Ag2P2O5F2 [C2/c, No. 15] was studied in r2SCAN+rVV10, where its electrons per atom (filled shells, F 2p) equals 5.4 and its band centre from the valence band top (filled shells, F 2p) equals -6.81 eV.
Within r2SCAN+U+rVV10, NiSbO2Cl [P2_1/m, No. 11] is found to have a quadrupole coupling size (Sb) of 414 MHz, a highest NQR line (Sb) of 122 MHz, a field gradient Vzz (Cl) of 10.9 ×10²¹ V/m², a field gradient's asymmetry (Cl) of 0.13, a quadrupole coupling size (Cl) of 21.5 MHz and a highest NQR line (Cl) of 10.8 MHz.
Within r2SCAN+U, Ni3Mo2O8(SeO3) [P-1, No. 2] is found to have an effective density of valence states at 300 K of 1.7e+20 per cm³, a distance to the next valence band of its spin of 0.18 eV and a distance to the valence top of the other spin of 0.29 eV.
C10H14N3NaO5S [P-1, No. 2] was studied in r2SCAN+rVV10, where its hole mass (at 19° from [11−1]) equals 6.9 m_e.
Within r2SCAN, CrNi2B4 [Immm, No. 71] is found to have a field gradient Vzz (Cr) of 0.62 ×10²¹ V/m², a field gradient's asymmetry (Cr) of 0.27, a quadrupole coupling size (Cr) of 2.26 MHz, a highest NQR line (Cr) of 1.15 MHz, a field gradient Vzz (Ni) of 4.16 ×10²¹ V/m² and a field gradient's asymmetry (Ni) of 0.45.
TlPu(AsO4)2 [C2/m, No. 12] was studied in r2SCAN+U, where its other spins edge below the valence band top equals 0.05 eV and its other spins edge above the conduction band bottom equals 0.53 eV.
Within HSE06, NaTl2CuF8 [P-1, No. 2] is found to have a sizes of the largest moments within atomic spheres (Cu) of 0.79 μB.
Li2FeP2O7 [C2/c] was studied in HSE06, where its calculated least direct gap equals 4.31 eV.
Within r2SCAN+U+rVV10, Co(NO3)2·2H2O [P21/c] is found to have a quadrupole coupling size (N) of 0.387 MHz and a highest NQR line (N) of 0.373 MHz.
Li8Rh4O11 [P1, No. 1] was studied in r2SCAN, where its states at the Fermi level per eV per atom of its element (Rh 4d) equals 0.81 and its states at the Fermi level per eV per atom of its element (O 2p) equals 0.19.
Within r2SCAN+rVV10, C12H16N6NiO2S2 [P-1] is found to have a site moments (Ni) of 1.66 μB.
Within r2SCAN, Ti3NiRh2GaAl2 [Amm2, No. 38] is found to have a volume of 14.6 Å³ per atom.
B-V2O5 [C2/c] was studied in r2SCAN, where its gap slope with pressure equals 2.4 meV/GPa, its calculated gap slope with log volume equals -0.30 eV, its calculated least direct gap slope with log volume equals 0.34 eV and its hydrostatic bulk modulus equals 123 GPa. When V2O5 (Pmmn) is measured, the bulk modulus is 50 GPa.
Within r2SCAN, Mg2Rh4AlSn [P4/mmm, No. 123] is found to have an electrons per atom (filled shells, Sn 5p) of 2.9 and a band centre from the Fermi level (filled shells, Sn 5p) of -4.20 eV.
Within r2SCAN, Ni3Cu2Ga2 [C2/m, No. 12] is found to have a unscreened plasma energy of free electrons of 5.84 eV, a least unscreened plasma energy over polarisations of 4.96 eV, a lowest plasmon of 16.42 eV, a plasmonic quality −ε1/ε2 at 633 nm of 0.54, a sunlight absorbed by an opaque piece of 34 % and a daylight through a 10 nm film of 30 %.
Cs3PaCl7 [Cm, No. 8] was studied in r2SCAN+rVV10, where its energy above hull equals 71 meV/atom, its cohesive energy equals 4.02 eV/atom, its density equals 3.56 g/cm³ and its formation energy with spin-orbit coupling equals -2.345 eV/atom.